First-principles data

DFT-r2SCAN predicts that antimony-doped HfO2 in the polar Pca2_1 phase, Sb on 18.8% of cation sites with compensating V_O on 4.69% of O sites (stress-free, one quasi-random Hf26Sb6O61 cell, single domain, axis 1 the long one and 3 along the polarization as counted from fluorite) (remark: not checked against measurements) has a stiffness coefficient C44 of 79 GPa, a stiffness coefficient C55 of 44 GPa and a stiffness coefficient C66 of 94 GPa.
PBE0-D3(BJ)//ωB97X-D3(BJ) gives the gas-phase dissociative ionization e⁻ + Si(nPr)Cl → SiCl⁺ + nPr + 2 e⁻ (remark: not checked against measurements) a thermodynamic threshold (T = 0 K) of 10.31 eV.
rev-vdW-DF2 predicts that the reaction Ru(C2H5)* → Ru(CH3CH)* + H* on Ru(0001) (remark: this method puts whole depositions too far uphill) has a reaction energy with each species adsorbed separately of -0.18 eV.
r2SCAN+rVV10 in VASP gives SiMe3Cl adsorbed on a free monolayer of WSe2 (coverage 0.66 per nm², intact) (remark: not checked against measurements) an adsorption energy (negative if bound) of -0.38 eV.
DFT-HSE06 gives BaCuP [P63/mmc] (r2SCAN structure) (remark: its Fermi surface is small, so slight doping could change this greatly) a vF (Fermi-surface average) of 2.61 ×10⁵ m/s.
DFT-r2SCAN gives the MnP-type NiSi(010) / 15.8 O atoms per nm² / MnP-type NiSi(010) junction (listed from the bottom up, close-packed rows parallel) (remark: an idealized interface; a lower structure may exist) a mean net atomic charge of interlayer O (Bader analysis) of -1.69 e, a smallest distance between an oxygen atom and any silicon atom of 1.59 Å and a smallest distance between an oxygen atom and any nickel atom of 2.97 Å.
transition-state theory on HSE06-D3(BJ)//r2SCAN+rVV10 gives the reaction N-H* + HfCp(NMe2)3 → N-Hf(C5H5)(NMe2)2* + HNMe2 (HfCp(NMe2)3 = (cyclopentadienyl)tris(dimethylamido)hafnium) at a full inhibitor layer of benzotriazole (bound by benzotriazole + NH2* → C6H4N3* + NH3; 3.4 per nm²) on amorphous Si3N4, surface groups: 4.3 NH2/nm² + 4.3 NH/nm² (1.16 nm² cell, gas at 10 Pa) (remark: not checked against measurements; from a constrained structure, not a true saddle; its edge-sharing tetrahedra may be unusually reactive; one patch of a glass that a learned potential made; the slab has a lower form; with estimated vibrations) a log10 of the rate constant from the adsorbed state in s⁻¹ at 250 °C of -44.2.
DFT-HSE06 gives Va_Al in alpha-Al2O3 [R-3c] (net spin 2 μB at charge +1 and 3 μB at charge 0, in a metastable form at charge 0) (remark: a lower electronic state was found; such values missed their lab check) a Franck–Condon energy EFC in final charge state +1, from the ground-state geometry of initial charge state 0 of 1.26 eV and a Franck–Condon energy EFC in final charge state 0, from the ground-state geometry of initial charge state +1 of 4.71 eV.
r2SCAN ΔSCF predicts that the metal atom (of those within 4 Å) whose 1s level changes most at interstitial H (charge +1) in In-Ga-Zn oxide (amorphous, 3:1:2 metal atomic ratio) (remark: not checked against measurements; a learned potential made the glass; without the cell's charged background, about 0.2 eV higher per unit of positive charge; some sites aren't minima in HSE06; some sites include a lasting rearrangement of the glass) has a Ga 2p BE shift vs. the defect-free film's Ga mean (average of 6 Ga sites) of 0.02 eV, a Ga 2p CLS (min. of 6 Ga sites, site BE minus average Ga BE in the defect-free film) of -0.48 eV, a Ga 2p core-level binding energy shift relative to the Ga average in the defect-free film (maximum over 6 sites where the atom is Ga) of 0.56 eV, an In 3d BE shift vs. the defect-free film's In mean (average of 10 In sites) of 0.09 eV, an In 3d CLS (min. of 10 In sites, site BE minus average In BE in the defect-free film) of -0.36 eV and an In 3d core-level binding energy shift relative to the In average in the defect-free film (maximum over 10 sites where the atom is In) of 0.37 eV.
harmonic transition-state theory on RPBE//rev-vdW-DF2 predicts that the surface reaction CCC_ads → C2_ads + C_ads over Ir(211) (remark: the barrier may be too low, as DFT didn't follow the whole path) has a log10 of the rate constant of the forward reaction in s⁻¹ at 200 °C of -1.2, a log10 of the rate constant of the forward reaction in s⁻¹ at 300 °C of 1.2, a log10 of the rate constant of the forward reaction in s⁻¹ at 400 °C of 3.0 and a common logarithm of the rate constant of the back reaction in s⁻¹ per site, at 300 °C and unit coverages of -5.2.
transition-state theory on r2SCAN-D4//PBE0-D3(BJ) gives the gas-phase reaction Zr(MeCp)2Me(OMe) + NH3 → Zr(MeCp)Me(NH2)(OMe) + MeCpH (remark: not checked against measurements; the barrier from the reactants' complex may be much higher) a log10 of the pseudo-first-order rate coefficient (s⁻¹) at 200 °C under 100 Pa of the co-reactant of -11.0, a log10 of the pseudo-first-order rate coefficient (s⁻¹) at 300 °C under 100 Pa of the co-reactant of -8.7 and a log10 of the pseudo-first-order rate coefficient (s⁻¹) at 400 °C under 100 Pa of the co-reactant of -7.0.
DFT-HSE06 gives YNiSi [Pnma] (r2SCAN structure, axes b < a < c) a ballistic conductance per unit area across the (111) plane of 0.550 ×10¹⁵ S/m².
B3LYP-D4/C-PCM predicts that the third transition state in the aqueous cleavage of the Si-Si bond of SiH2(OH)-SiH2CH3 (a cluster model of carbon-doped silicon) by F⁻ (3 further explicit waters, etchant at 1 mol/L, associative path; at this point: 2 H transfers) has a d(Si–Si) for the bond to the leaving group of 4.162 Å and an abs(ν_imag) of 915 cm-1.
DFT-r2SCAN predicts that Cl at the Σ9 (221)[1-10] symmetric tilt grain boundary in fcc Cu (one solute atom per 0.77 nm²) (remark: only its sign was checked against measurements) has a change in Griffith work of interfacial separation per solute atom (Rice-Wang, negative if embrittling), solute kept at the site where cleavage finds it of -2.88 eV and a solute-induced change in work of separation, without solute migration to a more stable surface site of -0.60 J/m².
DD-RSH-CAM gives Ca_Y in cubic Y2O3 [Ia-3] (on the 8a site with 6 O neighbours at a mean 2.28 Å) (remark: a lower state may be missing; a further charge may be stable; this method missed its lab check) a most positive thermodynamically stable charge state of 2 e and a lowest stable net charge of -1 e.
HSE06 on r2SCAN geometries gives an In atom (bonded to 5 O; to 6 O without the defect; 2.64 Å from the defect) at an O vacancy holding one H (charge +1; as H on metal; the missing O was bonded to 1 In, 2 Ga and 1 Zn; nearest metals Ga at 2.0 Å, Ga at 2.2 Å, Zn at 2.2 Å, In at 2.6 Å and Ga at 2.9 Å) in In-Ga-Zn oxide (amorphous, 2:3:1 metal atomic ratio) (remark: such values missed their lab check, which had only other elements; a learned potential made the glass; includes a lasting rearrangement of the glass) a ¹¹⁵In NQCC (C_Q) of -174 MHz.